HSE06 gives Cd_{Ga}-V_{Ga} in wurtzite gallium nitride (N↑ − N↓ equivalent to 1 μB at q = +1 and 0 μB at q = 0) (remark: the same atoms are lower as another defect) a (0/1+) donor level above the valence band of 1.06 eV and a (0/1+) donor level below the conduction band of 2.16 eV.

HSE06 gives a Ni_{i} center in tetragonal magnesium fluoride (remark: a lower state may be missing; less sure for a partly filled d or f shell; the host's gap may be too narrow; this method missed its lab check) a (1+/2+) double donor level above the valence band of 5.09 eV, a (1+/2+) double donor level below the conduction band of 4.37 eV, a (0/1+) donor level above the valence band of 7.60 eV, a (0/1+) donor level below the conduction band of 1.86 eV, a (1-/0) acceptor level above the valence band of 8.83 eV and a (1-/0) acceptor level below the conduction band of 0.64 eV.

HSE06 + a hydrogenic model with r2SCAN's band mass predicts that interstitial Ag in rhombohedral Bi2Se3 (R-3m) (remark: a lower state may be missing; spin-orbit coupling matters here, and is left out; less sure for a partly filled d or f shell; this method missed its lab check) has a (0/1+) donor level above the valence band of 0.84 eV and a (0/1+) donor level below the conduction band of 0.00 eV.

r2SCAN with HSE06 band edges gives P on O's site in Dy2O3 (Ia-3) (remark: an unsure finite-size correction; the host's gap may be too narrow; this method missed its lab check; 4f levels left out) a (5+/7+) transition level above the valence band of 1.00 eV and a (5+/7+) transition level below the conduction band of 4.45 eV.

G0W0@r2SCAN + r2SCAN relaxation energies predicts that interstitial As in Zn4SeS3 (P-43m) (an ordered alloy) (remark: a lower state may be missing; the host's gap may be too narrow; not converged with the cell's size; not checked against measurements) has a (0/1+) donor level above the valence band of 1.64 eV and a (1-/0) acceptor level above the valence band of 2.41 eV.

DD-r2SCAN predicts that Mg_{Hf}-Ta_{Hf} in m-hafnium oxide (most stable geometry for each charge state) (remark: the pair may not be bound; not checked against measurements) has a (3-/2-) triple acceptor level above the valence band of 6.12 eV, a shift per unit pressure of the (-2/-3) defect level measured from the valence band edge, E_T − E_V of 33 meV/GPa and a pressure coefficient of the energy separation from the (-2/-3) level up to the CBM of -26 meV/GPa.

G0W0@r2SCAN + r2SCAN relaxation energies gives a C_{Al} center in cubic InAl3As4 (P-43m) (ordered alloy) (remark: a charge may not be stable; not converged with the cell's size; not checked against measurements) a (2-/1-) double acceptor level above the valence band of 2.25 eV.

DD-r2SCAN gives Al_{Si}-Al_{Si} in 4H-silicon carbide (at two h-type Si lattice sites, spin moment 1 μB in the -1 charge state and 0 μB in the -2 charge state) (remark: the pair isn't bound at some charges) a (2-/1-) double acceptor level above the valence band of 0.96 eV and a (2-/1-) double acceptor level below the conduction band of 2.55 eV.

DD-r2SCAN predicts that a C_{O} center in hexagonal lanthanum oxide (P-3m1) (μ_tot(q = +4) = 0 μB, μ_tot(q = +3) = 1 μB, q = +3 in a metastable atomic configuration) (remark: it has rearranged away from the named sites; one charge is never the lowest (negative U)) has a (3+/4+) transition level above the valence band of 3.70 eV and a (3+/4+) transition level below the conduction band of 2.33 eV.

DD-r2SCAN predicts that Mg_{C}-Si_{C} in cubic diamond (carbon) (most stable geometry for each charge state) has a (1-/0) acceptor level above the valence band of 4.32 eV, a shift per unit pressure of the (0/-1) defect level measured from the valence band edge, E_T − E_V of 10 meV/GPa and a pressure coefficient of the energy separation from the (0/-1) level up to the CBM of -4 meV/GPa.

r2SCAN+rVV10 with HSE06 band edges predicts that a Ru_{i} center in stibnite antimony trisulfide (remark: a lower state may be missing; less sure for a partly filled d or f shell; a charge may not be stable) has a (3+/4+) transition level above the valence band of 0.20 eV and a (3+/4+) transition level below the conduction band of 1.63 eV.

HSE06 predicts that Rh on Zn's site in zinc-blende ZnSe (F-43m) (remark: less sure for a partly filled d or f shell; the host's gap may be too narrow) has a (0/1+) donor level above the valence band of 0.27 eV, a (0/1+) donor level below the conduction band of 2.15 eV, a (1-/0) acceptor level above the valence band of 1.85 eV and a (1-/0) acceptor level below the conduction band of 0.57 eV.

r2SCAN with HSE06 band edges predicts that a Mn_{Sc} center in monoclinic ScAl7N8 (Cm) (ordered alloy) (remark: less sure for a partly filled d or f shell; the host's gap may be too narrow; this method missed its lab check) has a (1+/2+) double donor level above the valence band of 1.52 eV, a (1+/2+) double donor level below the conduction band of 3.83 eV, a (0/1+) donor level above the valence band of 2.12 eV, a (0/1+) donor level below the conduction band of 3.23 eV, a (1-/0) acceptor level above the valence band of 2.88 eV and a (1-/0) acceptor level below the conduction band of 2.47 eV.

DD-r2SCAN predicts that In_{Si}-Cr_{i} in diamond cubic silicon (N↑ − N↓ equivalent to 4 μB at q = +1 and 5 μB at q = 0) has a (0/1+) donor level above the valence band of 0.33 eV and a (0/1+) donor level below the conduction band of 0.82 eV.

HSE06 gives Zn on Cu's site next to a vacancy of O in Cu2O (Pn-3m) (in its lowest form at each charge) (remark: not checked against measurements) a (0/1+) donor level above the valence band of 1.38 eV, a shift per unit pressure of the (+1/0) defect level measured from the valence band edge, E_T − E_V of 13 meV/GPa and a pressure coefficient of the energy separation from the (+1/0) level up to the CBM of 11 meV/GPa.

HSE06 predicts that a Mo_{Zn} center in cubic MgZn3Se4 (P-43m) (ordered alloy) (remark: less sure for a partly filled d or f shell; a charge may not be stable; the host's gap may be too narrow) has a (1-/0) acceptor level above the valence band of 2.53 eV and a (1-/0) acceptor level below the conduction band of 0.11 eV.

r2SCAN+rVV10 on r2SCAN geometries predicts that interstitial Ag in amorphous Si4O5N2 (ground-state site in each structural model, averaged over models) (remark: not checked against measurements; a learned potential made the glass; charge or spin leaves the guest in some cells) has a (0/1+) donor level above the valence band of 2.25 eV and a (1-/0) acceptor level above the valence band of 2.83 eV.

HSE06 gives an Al_{As} center in zinc-blende aluminum arsenide (N↑ − N↓ equivalent to 2 μB at q = +2 and 3 μB at q = +1) (remark: one charge is never the lowest (negative U)) a (1+/2+) double donor level above the valence band of 0.07 eV and a (1+/2+) double donor level below the conduction band of 2.02 eV.

r2SCAN gives Ga on Mg's site next to interstitial H in MgO (Fm-3m) (in its lowest form at each charge) (remark: not checked against measurements) a (2-/0) transition level above the valence band of 5.46 eV, a shift per unit pressure of the (0/-2) defect level measured from the valence band edge, E_T − E_V of 44 meV/GPa and a pressure coefficient of the energy separation from the (0/-2) level up to the CBM of 18 meV/GPa.

DD-RSH-CAM gives interstitial W in MgZnSe2 (P-4m2) (an ordered alloy) (remark: a lower state may be missing; spin-orbit coupling matters here, and is left out; less sure for a partly filled d or f shell; this method missed its lab check) a (2+/3+) triple donor level above the valence band of 1.50 eV, a (2+/3+) triple donor level below the conduction band of 2.25 eV, a (1+/2+) double donor level above the valence band of 2.32 eV, a (1+/2+) double donor level below the conduction band of 1.43 eV, a (0/1+) donor level above the valence band of 3.20 eV and a (0/1+) donor level below the conduction band of 0.55 eV.

DD-r2SCAN gives Au on Ga's site in β-Ga2O3 (C2/m) (on the Ga site with 6 O neighbours at a mean 2.00 Å, net spin 1 μB at charge +1 and 0 μB at charge 0) a (0/1+) donor level above the valence band of 2.59 eV and a (0/1+) donor level below the conduction band of 2.95 eV.

r2SCAN+rVV10 with HSE06 band edges + a hydrogenic model with r2SCAN's band mass predicts that a Cu_{i} center in rock-salt lead selenide (Fm-3m) (remark: a lower state may be missing; spin-orbit coupling matters here, and is left out; less sure for a partly filled d or f shell; this method missed its lab check) has a (0/1+) donor level above the valence band of 0.72 eV and a (0/1+) donor level below the conduction band of 0.00 eV.

r2SCAN predicts that Tc on Ti's site in tetragonal SrTiO3 (I4/mcm) (net spin 0 μB at charge +3 and 1 μB at charge +2) (remark: depends on the cell's size; may include a distortion of the host itself; this method missed its lab check) has a (2+/3+) triple donor level above the valence band of 0.87 eV and a (2+/3+) triple donor level below the conduction band of 1.44 eV.

r2SCAN with HSE06 band edges + a polaron self-interaction correction predicts that a Cd_{Si} center in orthorhombic silicon carbodiimide nitride (Aea2) (remark: the host's gap may be too narrow) has a (2-/1-) double acceptor level above the valence band of 2.29 eV and a (2-/1-) double acceptor level below the conduction band of 3.48 eV.